{"compound": "CdPb₅Se₃Te₃", "space_group": "P1", "system": "tellurium-site antimony (Sb_Te) (next to 1 Cd and 5 Pb), substituted fraction x = 1/6", "method": "DFT-r2SCAN", "substitution energy [eV]": 1.53}
{"compound": "ordered BaSn₀.₅Ge₀.₅", "space_group": "Amm2", "system": "(010)-oriented surface, 10.3 Å thick film", "method": "PBEsol+D3(BJ)", "workfunction [eV]": 2.71}
{"compound": "MgRhRuSi", "space_group": "F-43m", "system": "(110)-oriented surface, 8.4 Å thick film", "method": "SevenNet-l3i5 (machine-learned potential)", "surface energy per unit area [J/m^2]": 1.51}
{"compound": "BGaIn₂P₄", "space_group": "Pm", "system": "neutral phosphorus vacancy (V_P) (site 4 of 4), 32 atoms per supercell, pure elements as reference", "method": "DFT-PBEsol", "E_form [eV]": 1.51}
{"compound": "Fe₄Ni₅", "space_group": "I4/mmm", "method": "EAM (force field)", "elastic constant C44 [GPa]": 219.1, "ν_H": 0.285, "isotropic aggregate V_P [km s⁻¹]": 7.120, "transverse acoustic velocity v_T in polycrystalline form [km s⁻¹]": 3.906, "elastic Debye temperature θ_D [K]": 592.4}
{"compound": "HgZn2O3", "space_group": "Fdd2", "system": "(010) surface, 10.2 Å film", "method": "DFT-PBEsol", "surface energy per unit area [J/m^2]": 0.60}
{"compound": "AgAl₆Cu₃", "space_group": "P3m1", "system": "aluminum-site mercury (Hg_Al) (site 2 of 6), substituted fraction x = 1/18", "method": "DFT-r2SCAN", "D(E) averaged from about 0.4 eV below to about 0.4 eV above E_F [states/eV per atom]": 0.263}
{"compound": "Cl₂OOs", "space_group": "Immm", "system": "free-standing 2D crystal, 3 ML", "method": "r2SCAN+D3(BJ)", "mean distance to the closest neighbouring atom [Å]": 2.117, "distance between the outermost atomic planes [Å]": 14.33, "mean interlayer spacing ⟨d⟩ [Å]": 5.577}
{"compound": "S₆SnTiZr", "system": "neutral zirconium-on-tin antisite (Zr_Sn) in a sheet, 36-atom supercell", "method": "vdW-DF3-opt1", "ionization potential [eV]": 6.46}
{"compound": "β-B₂Mo", "space_group": "R-3m", "system": "molybdenum-site palladium (Pd_Mo), 25% Pd substitution", "method": "DFT-r2SCAN", "D(E) averaged from about 0.4 eV below to about 0.4 eV above E_F [states/eV per atom]": 0.193}
{"compound": "HfSbS4", "space_group": "C2/m", "system": "sheet, 2 layers", "method": "HSE06+D3(BJ)", "calculated E_g [eV]": 0.00}
{"compound": "CoNi₂Zn", "space_group": "R-3m", "system": "(11-20)-oriented surface, 3.8 Å thick film", "method": "DFT-HSE06", "remark": "doubtful: it includes the strain energy of another functional's geometry", "surface energy per unit area [J/m^2]": 1.33}
{"compound": "InGaAs2", "space_group": "Pmm2", "method": "HISS", "calculated width of the largest electronic gap close to E_F [eV]": 1.111, "calculated ε(lowest unoccupied) − ε(highest occupied) [eV]": 1.111, "lab value": "Ga0.5In0.5As (alloy, F-43m): band gap = 0.72 eV (polycrystal, 300 K, direct, n = 5e16 to 2.5e18 cm-3, photoconductivity)"}
{"compound": "Sc2ZnAl2", "space_group": "P4/mbm", "system": "(100) surface, 13.1 Å film", "method": "DFT-PBEsol", "surface energy per unit area [J/m^2]": 1.60}
{"compound": "CdHg2STe2", "space_group": "Cmc21", "system": "(010) surface, 7.7 Å film", "method": "DFT-HSE06", "electron affinity (EA) [eV]": 4.07}
{"compound": "In₁₂Y₁₉Zr", "space_group": "C2", "method": "DFT-HSE06", "D(E) averaged from about 0.4 eV below to about 0.4 eV above E_F [states/eV per atom]": 0.615}
{"compound": "AgCd₂GaSe₄", "space_group": "I-42m", "system": "(100)-oriented surface, 6.0 Å thick film", "method": "HISS", "calculated E_g [eV]": 2.44, "lab value": "bulk AgCd2GaSe4 (phase not stated): band gap = 1.74 eV (77 K, approximate value)"}
{"compound": "Al₄Pt₂Ru", "space_group": "R-3m", "method": "DFT-HSE06", "D(E) averaged from about 0.4 eV below to about 0.4 eV above E_F [states/eV per atom]": 0.226}
{"compound": "LaCN2F", "space_group": "Cmcm", "system": "(100) surface, 5.8 Å film", "method": "DFT-r2SCAN", "surface energy per unit area [J/m^2]": 0.86}
{"compound": "Co₃Fe₂", "space_group": "P3m1", "system": "iron-site aluminum (Al_Fe) (site 1 of 4), 25% Al substitution", "method": "PBEsol+DMFT", "maximum long-time d-shell magnetic moment in the paramagnetic phase [Bohr magnetons]": 0.911, "maximum equal-time d-shell moment [Bohr magnetons]": 2.030}
{"compound": "HfPt₃Se₆Te₂", "space_group": "P3m1", "system": "selenium-site bismuth (Bi_Se) (site 2 of 6), substituted fraction x = 1/18", "method": "BEEF-vdW", "remark": "doubtful: it includes the strain energy of another functional's geometry", "substitution energy [eV]": 0.52}
{"compound": "Pt2NiTe6", "space_group": "P-31m", "method": "AM05", "volume per atom [Å³/atom]": 24.1}
{"compound": "Rh₅Sr₂Zn₅", "space_group": "Pmmm", "system": "neutral boron interstitial (Bᵢ), 24 atoms per supercell, pure elements as reference", "method": "r2SCAN+D3(BJ)-ATM+SOC", "remark": "doubtful: it includes the strain energy of another functional's geometry", "E_form [eV]": 0.21}
{"compound": "Re₄TiW₂", "space_group": "I4mm", "method": "DFT-r2SCAN", "volume per atom [Å³/atom]": 15.2}
{"compound": "AlGe₃Sr₂Zn₄", "space_group": "P-4m2", "system": "neutral strontium vacancy (V_Sr), 30 atoms per supercell, pure elements as reference", "method": "DFT-PBEsol", "E_form [eV]": 3.03}
{"compound": "rutile O₂Sn", "method": "DFT-PBEsol", "absorption edge at α = 10 μm⁻¹ [eV]": 3.319, "589 nm reflectivity [%]": 15.18, "n(589 nm)": 2.263, "k (589 nm)": 0.158, "n(193 nm)": 2.379, "lab value": "refractive index = 2.1"}
{"compound": "La₄SbSe₂Sn", "space_group": "P2/m", "system": "neutral lanthanum vacancy (V_La) (next to 1 Sb, 3 Se and 2 Sn), 32 atoms per supercell, pure elements as reference", "method": "optPBE-vdW", "remark": "doubtful: it includes the strain energy of another functional's geometry", "E_form [eV]": 3.57}
{"compound": "Ge₂NpRh₂", "space_group": "I4/mmm", "system": "(100)-oriented surface, 6.1 Å thick film", "method": "MACE-MPA-0 (machine-learned potential)", "surface energy per unit area [J/m^2]": 1.49}
{"compound": "COTi₄", "space_group": "I4₁md", "system": "(110)-oriented surface, 9.9 Å thick film", "method": "r2SCAN+D3(BJ)", "D(E) averaged from about 0.2 eV below to about 0.2 eV above E_F [states/eV per atom]": 0.950}
{"compound": "InRu₄Sc₅", "space_group": "P4/mmm", "system": "(101)-oriented surface, 6.3 Å thick film", "method": "DFT-HSE06", "workfunction [eV]": 3.54}
{"compound": "Fe2TlSe2", "space_group": "I4/mmm", "system": "(100) surface, 5.4 Å film", "method": "DFT-HSE06", "calculated E_g [eV]": 0.00}
{"compound": "FeGeRh₂", "space_group": "I4/mmm", "method": "DFT-r2SCAN", "magnetic moment [Bohr magnetons per atom]": 1.04, "lab value": "FeGeRh2 (L21 type, tetragonally distorted, I4/mmm): saturation moment per atom = 0.547 μB (77 K, in 3 kOe field, may be unsaturated)"}